Simulation summary

C4H5CoN9 (space group P2_1/c, monoclinic)
functional: r2SCAN+rVV10
mean Co Bader volume: 9.2 Å³
mean C Bader volume: 9.0 Å³
mean N Bader volume: 13.6 Å³
mean H Bader volume: 4.6 Å³

SrMg2Cu9 (space group P63/mmc)
functional: r²SCAN
ε2^inter(3 eV): 7.1
ε2^inter(5 eV): 4.3